Simulation summary

Crystal & Symmetry & Functional & Remark & Result & expt. \\
\hline
RbAu(110) (Pm-3m) deposited on Ga2O3(100) (C2/m) & - & r2SCAN+rVV10 with HSE06 band edges & - & valence band discontinuity ΔE_v (positive if higher in RbAu) 3.78 eV; conduction band discontinuity ΔE_c (positive if higher in RbAu) -0.212 eV & - \\
Bi(0001)/ML Bi2Se3 & - & r2SCAN+rVV10 with HSE06 band edges & this method failed a lab check: a barrier's change between two contacts, against spectra & hole Schottky barrier 1.64 eV & - \\
Be(0001) (P63/mmc) contact on MgF2(100) (P42/mnm) & - & r2SCAN+rVV10 with HSE06 band edges & this method failed a lab check: a barrier's change between two metals on one substrate & electron Schottky barrier 2.73 eV; hole Schottky barrier 6.90 eV & - \\
PtTe/ML PbI2 & - & r2SCAN+rVV10 with HSE06 band edges & this method failed a lab check: a barrier's change between two contacts, against spectra & hole Schottky barrier 2.02 eV & - \\
Fm-3m Cu(111) on I4/mmm RbAgO(110) & - & r2SCAN+rVV10 & - & shortest interatomic distance across the interface 2.16 Å; interface dipole Δ 3.12 eV & - \\
Amm2 SrNb6O16(010) on C2/m As2Te3(001) & - & r2SCAN+rVV10 & - & interface separation energy 0.616 J m-2; shortest interatomic distance across the interface 1.78 Å; interface dipole Δ 0.497 eV & - \\
TiN(100) (Fm-3m) contact on SrCN2(01-12) (R-3m) & - & r2SCAN+rVV10 with HSE06 band edges & this method failed a lab check: a barrier's change between two metals on one substrate & electron Schottky barrier 1.25 eV; hole Schottky barrier 3.16 eV & - \\
MoS2 on PdSe2 & - & r2SCAN+rVV10 & - & interface binding energy 15.9 meV/Å²; interlayer spacing 3.29 Å; interface dipole Δ 0.0546 eV & - \\
SrGeS3 & P21/c, monoclinic & r2SCAN+rVV10 & - & bulk modulus B_0 35 GPa & - \\
RbTmS2(0001) (R-3m) deposited on CeO2(111) (Fm-3m) & - & r2SCAN+rVV10 with HSE06 band edges & 4f levels left out & valence band discontinuity ΔE_v (positive if higher in RbTmS2) 2.53 eV; conduction band discontinuity ΔE_c (positive if higher in RbTmS2) 2.23 eV & - \\
a-SiO2/a-HfO2 heterostructure with a ternary oxide interlayer of 50 cation% Al and 50 cation% Nb & - & r²SCAN & a learned potential made the glass & ΔV_T 0.032 V; increase in stack thickness 2.68 Å; energy per cation with respect to the bulk crystalline oxide 0.207 eV & - \\
I4/mmm Pt2Si(101) on P212121 GeF2(101) & - & r2SCAN+rVV10 & - & shortest interatomic distance across the interface 2.34 Å; interface dipole Δ 1.26 eV & - \\
W(100)/ML MoSi2N4 & - & r2SCAN+rVV10 with HSE06 band edges & this method failed a lab check: a barrier's change between two contacts, against spectra & electron Schottky barrier -0.00516 eV; hole Schottky barrier 2.38 eV & - \\
Ta2Si(101) (I4/mcm) contact on AgCuS(010) (Cmcm) & - & r2SCAN+rVV10 with HSE06 band edges & this method failed a lab check: a barrier's change between two metals on one substrate & electron Schottky barrier 0.710 eV; hole Schottky barrier 0.419 eV & - \\
rock-salt lanthanum monotelluride & Fm-3m, cubic & r²SCAN & - & ΔH_f -1.84 eV/atom & formation enthalpy -279.2 kJ/mol (298 K, Knudsen effusion mass spectrometry) \\
AuI(001) (P42/ncm) deposited on MoO3(100) (Pnma) & - & r2SCAN+rVV10 with HSE06 band edges & - & valence band discontinuity ΔE_v (positive if higher in AuI) 2.71 eV; conduction band discontinuity ΔE_c (positive if higher in AuI) 1.61 eV & - \\
Cs2PtC2(10-10) (P-3m1) deposited on LiBr(100) (Fm-3m) & - & r2SCAN+rVV10 with HSE06 band edges & - & valence band discontinuity ΔE_v (positive if higher in Cs2PtC2) 5.06 eV; conduction band discontinuity ΔE_c (positive if higher in Cs2PtC2) 0.440 eV & - \\
P212121 KAs(001) on P21/c TaON(11-1) & - & r2SCAN+rVV10 with HSE06 band edges & - & valence band discontinuity ΔE_v (positive if higher in KAs) 2.91 eV; conduction band discontinuity ΔE_c (positive if higher in KAs) 1.18 eV & - \\
BaSn0.5Ti0.5O3/KTaO3 interface, pseudomorphic on GdScO3(001) & - & a dielectric-dependent hybrid + SOC & this method failed a lab check: barrier for electrons & conduction band discontinuity ΔE_c (positive if higher in KTaO3) -1.24 eV & - \\
Cu(110) (Fm-3m) contact on YF3(010) (Pnma) & - & r2SCAN+rVV10 with HSE06 band edges & this method failed a lab check: a barrier's change between two metals on one substrate & electron Schottky barrier 3.11 eV; hole Schottky barrier 7.21 eV & - \\
P42/mnm TiO2(100) on P-31m BaSb2O6(11-20) & - & r2SCAN+rVV10 & - & interface separation energy 0.970 J m-2; shortest interatomic distance across the interface 1.95 Å; interface dipole Δ 1.49 eV & - \\
Nb(100) (Im-3m)/NbSb2(20-1) (C2/m) stack & - & r2SCAN+rVV10 & - & interface separation energy 2.88 J m-2; shortest interatomic distance across the interface 2.69 Å; interfacial contact potential -1.16 eV & - \\
LiBr(100) (Fm-3m) deposited on BaSrTi2O6(110) (I4mm) [perovskite (100)] & - & r2SCAN+rVV10 with HSE06 band edges & - & valence band discontinuity ΔE_v (positive if higher in LiBr) 0.742 eV; conduction band discontinuity ΔE_c (positive if higher in LiBr) 3.57 eV & - \\
CaSnO3(010) (Pnma) deposited on ZrO2(001) (P42/nmc) & - & r2SCAN+rVV10 with HSE06 band edges & - & valence band discontinuity ΔE_v (positive if higher in CaSnO3) 0.233 eV; conduction band discontinuity ΔE_c (positive if higher in CaSnO3) -1.25 eV & - \\